crystal, symmetry, case, functional, result
YNiAl2, Cmmm, "(100) surface plane, 4.2-Å-thick slab", hybrid DFT (HSE06), theoretical VBM–CBM gap 0.00 eV
Pb4SSe3, P-1, "antimony-on-sulfur substitution (SbS), substitution level 1/4", DFT (r2SCAN), theoretical largest Eg near the Fermi energy 0.475 eV; theoretical energy of the lowest unoccupied state relative to the highest occupied state 0.000 eV